DFT results

## 4H-SiC [P63mc], Al on Si's site next to interstitial F, on the hexagonal site of Si, net spin 1 μB at charge -1 and 0 μB at charge -2
HISS results
remark: one charge is never the lowest (negative U); the pair isn't bound at some charges; such values missed their lab check
Franck–Condon relaxation energy in charge state -1 after a vertical transition from charge state -2: 0.85 eV
Huang–Rhys factor for lattice relaxation after the charge-state change -2 → -1, evaluated in charge state -1: 22
effective harmonic phonon energy of the q = -1 potential energy curve in the -1/-2 configuration coordinate diagram: 37 meV
Franck–Condon relaxation energy in charge state -2 after a vertical transition from charge state -1: 1.33 eV
Huang–Rhys factor for lattice relaxation after the charge-state change -1 → -2, evaluated in charge state -2: 22
effective harmonic phonon energy of the q = -2 potential energy curve in the -1/-2 configuration coordinate diagram: 59 meV

## F-covered Si<sub>0.5</sub>Ge<sub>0.5</sub>(100) surface (2×1, 1 F on each dimer atom), etch step F2(g) → F (on a further Ge and a further Ge) + F (on the site's neighbour Ge), with the surface's Ge-Ge parted (the first reaction of F2 near the Si-Ge back bond of (*Ge)(*GeF)(*Si)SiF), near the site: one Ge that starts bonded to Si at 2.39, Ge at 2.44, Ge at 2.44 and Ge at 2.45 Å, 1.22 nm² cell
r2SCAN+rVV10 results
remark: one random arrangement of the alloy; so low a frequency is only rough
lower limit on the imaginary-mode frequency ν<sub>i</sub> at the saddle point: 140 1/cm

## zincblende GaP [F-43m], pair made of a Ga-site vacancy and a substitutional Cd impurity at the Ga site, in its lowest form at each charge
DD-r2SCAN results
remark: the pair may not be bound; not checked against measurements
charge-state -3 relaxation volume, Fermi level pinned to the valence band edge: -3.2 Å3
ΔV<sub>rel</sub> (q = -3, E<sub>F</sub> = E<sub>C</sub>): 5.4 Å3
minimum dE_f/dε over defect orientations for biaxial tensile strain in the (001) plane, q = -3, E<sub>F</sub> at the VBM: -9 meV/%
largest (most positive) strain derivative of the formation energy among defect orientations, (001) biaxial tension, charge state -3, Fermi level at the valence band maximum: 79 meV/%
strain derivative of the defect formation energy for uniaxial stress along [110] (tensile strain positive), charge state -3, E<sub>F</sub> at the VBM, minimum over defect orientations: -14 meV/%
max ∂E<sub>form</sub>/∂ε for [110] uniaxial stress, tension positive, maximum taken over orientations, charge state q = -3, ε<sub>F</sub> = VBM: 92 meV/%

## Si4O5N2 on Si(001), O atom (bonded to 2 Si at 1.63 to 1.64 Å with an angle of 130°; 0.2 Å from the defect's centre; 3.2 Å into the amorphous Si4O5N2 from the interface) at an N vacancy (charge 0; spin moment 1 μB; 3.0 Å into the amorphous Si4O5N2 from the interface) in a stack
PBEsol ΔSCF on HSE06 geometries results
remark: atoms' shifts narrowly missed their lab check; one small model of the interface; atoms move off their sites
O 1s binding energy shift due to initial-state effects, relative to the line averaged over the interior of the amorphous Si<sub>4</sub>O<sub>5</sub>N<sub>2</sub> before the defect is introduced: -0.31 eV
total minus initial-state O 1s BE shift, both measured from the mean line inside the amorphous Si<sub>4</sub>O<sub>5</sub>N<sub>2</sub> with the defect absent: -0.30 eV

## borosilicate glass with four B for every 15 Si, containing one interstitial Ni atom, charge 0, mean over cells' lowest sites
r2SCAN meta-GGA results
remark: this method missed its lab check; the glass is a bond-switching model
nearest-neighbor distance of Ni: 1.85 angstrom

## β-Si3N4(0001) with 6.0 NH2 and 6.0 NH per nm², band of the N-H stretch of NH bonded to two Si (one mode per cell) at the reacting site after the step N-H* + B2H6 → N-B2H5* + H2, 1.5 nm² cell
GGA-PBEsol results
remark: the product may have lower forms
⟨d⟩ of the stretching bonds: 1.026 angstrom

## interstitial H near the interface of nitrided SiO2 on Si(110), 9.4 Å into the Si from interface 1, bonded to 2 Si at charge +1, bonded to 1 Si at charge -1
TASK results
remark: one site in one model; shallow levels aren't counted; its depth differs with its charge
stable charge state at the Si VBM: 1 e
stable defect charge at the n-type limit of the Si gap (E<sub>F</sub> = E<sub>CBM</sub>): -1 e

## InGaZnO<sub>4</sub> [P2/m], pair made of a Ga-site vacancy and a Zn-on-Ga antisite defect, with its cations ordered, net spin 2 μB at charge 0 and 1 μB at charge -1
r2SCAN meta-GGA results
remark: the carrier changes its orbital on the way; such barriers missed their lab check, and real ones can be far lower
non-radiative electron-capture barrier by Marcus theory, starting from charge state 0: 0.00 eV
classical hole-capture energy barrier from the crossing of the configuration-coordinate curves, initial charge -1: 0.00 eV
Marcus barrier for hole capture in charge state -1: 0.02 eV